Simulation summary

| Formula | Symmetry | Theory | Result |
|---|---|---|---|
| Dy4MgRh | F-43m | r²SCAN | principal component of the electric field gradient at the magnesium site -0.07 ×10²¹ V/m²; Mg quadrupolar asymmetry parameter η_Q 0.00; magnitude of C_Q(Mg) 0.340 MHz; max. NQR freq. (Mg) 0.102 MHz; principal component of the electric field gradient at the rhodium site 11.4 ×10²¹ V/m²; Rh quadrupolar asymmetry parameter η_Q 0.00 |
| HfOS | P213 | r²SCAN | principal component of the electric field gradient at the hafnium site 15.0 ×10²¹ V/m²; Hf quadrupolar asymmetry parameter η_Q 0.00; magnitude of C_Q(Hf) 1221 MHz; max. NQR freq. (Hf) 262 MHz; principal component of the electric field gradient at the oxygen site -2.58 ×10²¹ V/m²; O quadrupolar asymmetry parameter η_Q 0.00 |
| tetragonal HfZrTiAg | No. 99 | r²SCAN | principal component of the electric field gradient at the hafnium site 5.98 ×10²¹ V/m²; Hf quadrupolar asymmetry parameter η_Q 0.00; magnitude of C_Q(Hf) 488 MHz; max. NQR freq. (Hf) 104 MHz; principal component of the electric field gradient at the zirconium site -2.07 ×10²¹ V/m²; Zr quadrupolar asymmetry parameter η_Q 0.00 |
| PbCdZnF6 | P-31c | r²SCAN | principal component of the electric field gradient at the lead site -1.20 ×10²¹ V/m²; Pb quadrupolar asymmetry parameter η_Q 0.00; principal component of the electric field gradient at the cadmium site 4.97 ×10²¹ V/m²; Cd quadrupolar asymmetry parameter η_Q 0.00; principal component of the electric field gradient at the zinc site 0.65 ×10²¹ V/m²; Zn quadrupolar asymmetry parameter η_Q 0.00 |
| LiCaGaN2 | P21/c | r²SCAN | principal component of the electric field gradient at the lithium site 0.151 ×10²¹ V/m²; Li quadrupolar asymmetry parameter η_Q 0.77; magnitude of C_Q(Li) 0.146 MHz; max. NQR freq. (Li) 0.080 MHz; principal component of the electric field gradient at the calcium site -2.06 ×10²¹ V/m²; Ca quadrupolar asymmetry parameter η_Q 0.87 |
| rhombohedral strontium nitride fluoride | No. 166 | r²SCAN | principal component of the electric field gradient at the strontium site 5.08 ×10²¹ V/m²; Sr quadrupolar asymmetry parameter η_Q 0.00; magnitude of C_Q(Sr) 37.5 MHz; max. NQR freq. (Sr) 6.24 MHz; principal component of the electric field gradient at the nitrogen site 1.26 ×10²¹ V/m²; N quadrupolar asymmetry parameter η_Q 0.00 |
| tetragonal Zn8Ga | No. 139 | r²SCAN | principal component of the electric field gradient at the gallium site -0.67 ×10²¹ V/m²; Ga quadrupolar asymmetry parameter η_Q 0.00; magnitude of C_Q(Ga) 2.79 MHz; max. NQR freq. (Ga) 1.39 MHz |
| monoclinic RbV2PS10 | No. 7 | r2SCAN+rVV10 | principal component of the electric field gradient at the rubidium site 3.84 ×10²¹ V/m²; Rb quadrupolar asymmetry parameter η_Q 0.44; magnitude of C_Q(Rb) 12.4 MHz; max. NQR freq. (Rb) 6.39 MHz; principal component of the electric field gradient at the phosphorus site 2.55 ×10²¹ V/m²; P quadrupolar asymmetry parameter η_Q 0.98 |
| orthorhombic EuMgSi | No. 62 | r²SCAN | principal component of the electric field gradient at the europium site 7.21 ×10²¹ V/m²; Eu quadrupolar asymmetry parameter η_Q 0.28; magnitude of C_Q(Eu) 157 MHz; max. NQR freq. (Eu) 46.5 MHz; principal component of the electric field gradient at the magnesium site 0.61 ×10²¹ V/m²; Mg quadrupolar asymmetry parameter η_Q 0.37 |
| triclinic BaBi6O4(PO4)4 | No. 2 | r²SCAN | principal component of the electric field gradient at the barium site -5.18 ×10²¹ V/m²; Ba quadrupolar asymmetry parameter η_Q 0.92; magnitude of C_Q(Ba) 29.6 MHz; max. NQR freq. (Ba) 16.8 MHz |
| LiEu2Al(CN2)4 | C2/c | r²SCAN | principal component of the electric field gradient at the lithium site 0.091 ×10²¹ V/m²; Li quadrupolar asymmetry parameter η_Q 0.44; magnitude of C_Q(Li) 0.088 MHz; max. NQR freq. (Li) 0.045 MHz; principal component of the electric field gradient at the aluminum site 0.59 ×10²¹ V/m²; Al quadrupolar asymmetry parameter η_Q 0.67 |
| triclinic C20H20F6O4PS12 | No. 2 | r2SCAN+rVV10 | principal component of the electric field gradient at the phosphorus site -0.49 ×10²¹ V/m²; P quadrupolar asymmetry parameter η_Q 0.39 |